Relaxed structures from a DFT study of interstitial O near the interface of amorphous La2O3 on amorphous SiO2

They can include metastable forms and reference structures, such as a clean host or a free molecule. Learned potentials proposed many of the starting structures, and made any amorphous part.

A periodic cell (La72O249Si70, charge -2), relaxed in HSE06:
391
Lattice="11 11 0 -11 11 0 0 0 26.0342" pbc="T T T"
Si 1.367 3.819 0.08
La -6.127 10.393 0.087
La 4.906 10.432 0.096
Si 1.329 14.871 0.107
O 0.968 19.123 0.188
O -5.358 8.054 0.261
O 0.981 8.131 0.302
O 5.629 8.089 0.256
La -9.694 11.774 0.448
La 1.307 11.854 0.458
O 7.401 10.726 0.578
O -3.614 10.779 0.572
La -2.298 2.96 0.808
O 0.1 3.157 0.83
O 9.959 11.342 0.849
O -1.055 11.395 0.846
La -2.307 13.987 0.8
O 2.717 3.292 0.879
La -0.677 6.426 0.936
O 0.091 14.22 0.917
O 2.7 14.337 0.866
La -0.701 17.466 0.895
O -8.018 10.354 1.084
O 3.016 10.502 1.083
La 2.81 6.982 1.411
La 2.779 18.044 1.392
O -4.868 14.277 1.553
O 6.074 14.31 1.557
O -2.181 4.909 2.238
O -2.211 15.95 2.213
O -5.64 10.581 2.433
O 5.376 10.595 2.448
O -1.54 8.178 2.535
La -3.767 8.989 2.503
La 7.224 8.988 2.541
O -1.534 19.223 2.529
O 0.912 6.136 2.613
O 0.888 17.168 2.578
La -4.514 5.332 2.808
La -4.524 16.318 2.823
O 4.105 5.677 2.932
O -9.744 11.847 2.876
O 1.257 11.883 2.908
O -2.408 13.037 2.874
O 8.567 13.011 2.864
O 4.112 16.71 2.898
La 10.048 11.024 3.32
La -0.946 11.064 3.319
La 2.719 3.796 3.377
O -8.209 8.294 3.389
O 2.836 8.296 3.361
La -4.664 12.53 3.443
La 2.725 14.836 3.354
La -7.901 10.612 3.482
La 3.108 10.614 3.471
La 6.316 12.563 3.452
O -4.627 7.49 4.038
O 6.364 7.469 4.061
O -6.924 13.185 4.054
O 4.035 13.195 4.095
La 0.109 7.533 4.247
La -1.411 14.88 4.246
La 0.102 18.513 4.239
La -1.431 3.853 4.285
O -3.103 10.246 4.345
O 7.901 10.204 4.394
O -4.06 4.076 4.551
O -4.028 15.084 4.575
O 0.969 3.61 4.905
La -7.011 7.119 4.948
O 0.318 9.781 4.873
O 0.975 14.655 4.887
O 0.293 20.747 4.863
La 3.992 7.111 4.962
O -0.918 1.602 5.06
O -0.898 12.638 5.073
O 3.554 4.872 5.598
O -1.003 5.773 5.621
O 3.545 15.891 5.574
O -1.063 16.788 5.637
O -4.648 12.466 5.75
La 1.222 12.533 5.83
O 6.355 12.476 5.756
La 1.169 1.51 5.906
O 2.969 10.727 5.97
O -8.078 10.755 5.95
O 1.776 7.336 6.062
La 7.342 8.543 6.139
La -3.688 8.586 6.106
O 1.769 18.305 6.061
La -5.647 14.499 6.22
La 5.313 14.502 6.203
La -2.542 11.999 6.534
La 8.461 11.991 6.549
La 1.408 5.116 6.772
O -5.844 8.234 6.838
La 1.429 16.106 6.808
O 5.175 8.19 6.873
La 1.324 9.434 7.04
La 1.304 20.398 7.014
O -2.236 3.125 7.532
O 7.297 10.302 7.643
O 10.536 10.979 7.647
O -2.322 14.084 7.601
O -2.213 7.925 7.742
O -3.691 10.324 7.663
La -6.215 10.586 7.725
La 4.816 10.593 7.705
O -0.449 11.003 7.672
O 1.386 2.808 7.797
La -2.227 5.622 7.756
O 1.42 13.762 7.771
La -2.24 16.587 7.786
O -2.272 18.885 7.882
O -4.721 4.936 7.988
O -4.741 15.947 8.064
O 4.95 13.043 8.267
O -6.037 13.067 8.282
O -0.1 5.327 8.595
O -8.284 10.029 8.634
O -0.126 16.248 8.619
O 2.752 10.071 8.698
O 2.922 5.463 8.798
O 2.878 16.376 8.815
La 4.827 6.832 9.058
La -6.226 6.866 9.095
La -1.72 9.757 9.166
La 9.292 9.774 9.203
La 6.982 13.993 9.199
La -4.026 13.94 9.302
La -0.484 13.903 9.278
La -0.507 2.982 9.35
La 3.121 13.942 9.441
La -7.888 13.996 9.398
O -5.903 9.247 9.762
O 5.143 9.207 9.819
O -2.146 12.369 10.036
O 8.768 12.397 9.975
O -2.391 4.492 10.08
O -2.47 15.483 10.143
La 1.192 6.222 10.393
O 0.038 8.561 10.451
La 1.207 17.111 10.476
O 0.071 19.657 10.53
O 1.17 3.836 10.744
O 1.14 14.697 10.744
O -4.675 6.767 10.857
La -8.209 9.853 10.867
La 2.936 9.974 10.914
O -8.463 12.313 10.895
O 3.171 18.355 10.964
O 6.143 6.593 11.106
O 3.245 7.302 11.1
O 2.678 12.307 11.056
O -2.513 9.836 11.442
O 8.437 9.891 11.441
O 6.43 13.566 11.477
O -6.855 14.762 11.549
O 4.047 14.906 11.548
La -4.662 8.932 11.631
O -4.53 13.332 11.605
La 6.363 8.874 11.704
La -3.047 5.467 12.043
La -2.985 16.381 12.121
La -2.478 12.157 12.232
La 8.365 12.238 12.158
O -6.248 10.559 12.378
O 4.977 10.667 12.431
Si 5.33 14.346 12.381
Si -5.657 14.118 12.453
O -0.645 17.286 12.494
La 1.933 2.643 12.572
O -0.113 6.386 12.561
La -0.692 8.783 12.643
O -0.299 1.792 12.682
La 2.042 13.831 12.688
La -0.737 19.843 12.691
La 4.271 6.09 12.76
O 1.703 16.37 12.944
O -9.494 9.981 12.977
O 0.111 12.562 13.015
O 6.003 15.64 13.039
O 1.599 9.695 13.062
La 4.084 17.31 13.054
O -2.187 14.366 13.227
O -5.026 15.405 13.194
O -2.353 3.548 13.267
O 2.07 5.075 13.259
O -6.442 13.03 13.445
O 4.669 13.203 13.394
O -2.863 18.695 13.385
O -2.577 7.478 13.517
Si -6.271 11.408 13.722
Si 4.78 11.604 13.707
Si 0.348 16.808 13.691
Si 0.681 5.699 13.787
O -5.1 7.761 13.762
O 5.65 7.727 13.898
O 9.654 10.834 13.939
O -1.422 10.773 13.966
Si -0.421 1.112 14.167
Si -9.079 10.5 14.438
O 3.361 11.261 14.421
Si -0.327 11.861 14.41
O -0.216 4.564 14.512
Si 2.096 10.233 14.485
O -4.833 11.245 14.511
O 3.062 18.767 14.494
Si -3.746 7.718 14.622
Si 7.092 7.801 14.618
O -7.532 10.971 14.634
O -0.263 15.567 14.564
Si -1.576 3.667 14.657
O 6.079 11.436 14.694
O -9.884 11.92 14.688
Si -1.524 14.533 14.677
O 0.515 18.108 14.696
O 3.768 15.868 14.815
O 1.025 6.87 14.918
O -1.115 2.196 15.165
O 0.919 11.13 15.192
O -0.988 13.112 15.277
O 3.583 6.374 15.444
O 2.573 8.941 15.374
O -3.502 9.136 15.401
O 7.282 9.208 15.427
Si 1.801 18.879 15.418
O 1.383 20.461 15.555
Si 2.296 7.402 15.75
O -2.675 15.159 15.657
O -3.597 17.64 15.724
O -2.503 4.291 15.816
O -3.725 6.598 15.801
Si -4.213 10.503 15.829
Si 6.691 10.605 15.947
O -5.298 15.758 16.198
Si 4.338 15.918 16.274
O 5.886 15.405 16.384
Si -3.71 16.172 16.367
Si -3.687 5.148 16.494
Si 4.279 5.396 16.595
O -3.148 11.475 16.57
O 7.846 11.466 16.686
O 3.176 4.26 16.938
O -5.422 10.242 16.86
O 5.494 10.354 17.011
O 1.989 18.375 16.964
O 4.399 17.368 17.054
O 3.322 15.038 17.185
O 2.142 7.346 17.365
O 0.994 2.891 17.726
O 1.002 13.76 17.709
O 4.513 6.351 17.878
Si 3.334 18.265 17.856
Si -2.711 12.132 17.969
Si 8.325 12.195 18.038
O -3.311 16.159 17.955
O -1.067 1.359 18.138
Si 2.427 3.491 18.149
O -3.28 5.241 18.087
O -1.106 12.26 18.111
O -7.025 8.709 18.209
O -3.39 13.587 18.181
O 7.638 13.643 18.231
Si 2.442 14.272 18.237
Si -5.816 9.742 18.334
Si 3.384 7.388 18.417
O 3.996 8.852 18.528
Si 5.25 9.846 18.515
O 3.316 12.982 18.64
O -7.59 13.289 18.587
Si -0.207 13.452 18.736
Si -0.198 2.566 18.779
O -1.159 14.764 18.882
Si -2.773 14.926 18.861
O -1.169 3.844 19
Si -2.789 3.978 18.959
O -4.508 9.055 19.055
O 6.603 9.114 19.07
O -6.259 11.051 19.198
O -3.208 11.266 19.225
O 7.877 11.352 19.332
O 2.972 17.64 19.305
O 2.033 4.504 19.361
O 4.882 11.075 19.497
O 2.042 15.202 19.513
Si -7.238 12.203 19.732
O 2.916 6.893 19.854
Si -3.411 9.856 19.943
Si 3.756 12.137 19.919
Si 7.671 9.916 19.994
O 0.439 2.183 20.228
O -1.946 9.185 20.184
O 9.121 9.224 20.189
O 0.396 13.033 20.186
O -8.579 11.479 20.268
Si 2.635 16.459 20.325
O -3.248 15.072 20.398
O -3.329 4.046 20.482
Si 2.546 5.482 20.535
O 2.458 11.365 20.496
O -6.566 13.079 20.93
O 4.357 13.172 21.012
O 3.983 15.878 21.02
O 3.85 4.736 21.111
Si -9.868 12.002 21.1
O 0.442 19.278 21.081
O 0.328 8.159 21.176
Si 1.087 11.932 21.158
O 0.026 21.848 21.218
Si -0.765 9.344 21.305
O 0.007 10.749 21.254
Si -0.685 20.412 21.287
O -4.111 10.124 21.366
O 6.939 10.13 21.409
O 1.615 17.001 21.476
O 1.512 5.901 21.721
Si -6.55 14.427 21.822
Si 4.386 14.556 21.841
Si -3.554 3.785 22.047
Si -3.476 14.817 21.966
O -8.008 8.096 22.079
Si 1.462 18.506 22.077
Si 1.35 7.456 22.226
O 2.867 8.075 22.215
O -5.061 14.786 22.262
O 5.866 14.796 22.409
O -9.303 12.512 22.528
O 8.014 13.341 22.546
O -2.883 13.399 22.508
O 1.554 12.565 22.572
O -1.492 9.279 22.729
O -1.4 20.304 22.718
Si -4.663 10.128 22.847
O -2.867 16.03 22.821
O -2.885 4.976 22.889
Si 6.356 10.033 22.876
O 4.8 9.632 23.014
O -6.216 9.731 23.002
O 3.418 14.402 23.133
O -7.374 14.201 23.197
Si -7.066 8.392 23.346
Si 3.88 8.356 23.422
O -4.582 11.599 23.499
O 6.412 11.471 23.61
O 0.946 18.739 23.588
O 0.841 7.749 23.729
O 7.211 8.945 23.706
O -6.032 7.227 23.755
O 4.879 7.158 23.812
O -3.845 9.082 23.764
Si -8.476 13.123 23.785
Si 2.431 13.24 23.764
Si 7.549 12.607 23.926
Si -3.414 12.679 23.875
Si -2.204 19.652 23.926
Si -2.285 8.685 23.969
O -2.105 7.11 24.117
O -1.936 18.086 24.061
Si -2.689 16.662 24.297
Si -2.759 5.643 24.352
O 8.806 11.838 24.617
O -2.204 11.867 24.6
O 1.446 2.963 24.669
O -7.921 8.693 24.699
O -10.033 10.295 24.673
O 1.341 13.999 24.707
O 3.052 8.706 24.78
O 0.944 10.31 24.764
O -7.609 12.253 24.832
O 3.38 12.397 24.76
Si 1.378 19.784 24.824
Si 1.349 8.801 24.931
O -4.024 13.718 24.914
O 6.943 13.635 24.977
O -4.119 17.003 25.008
O -4.221 5.878 25.053
Si -5.549 6.811 25.274
Si 5.5 6.815 25.299
O 9.209 9.286 25.343
O -1.816 15.859 25.337
O -1.845 4.881 25.387
O -1.806 9.319 25.366
La 4.834 14.507 25.742
La -6.141 14.455 25.776
Si -2.177 10.824 25.893
Si 8.835 10.778 25.896
O 4.395 16.783 25.91
O 1.348 5.397 25.983
O 4.545 5.732 26.01
O 1.309 16.441 25.982
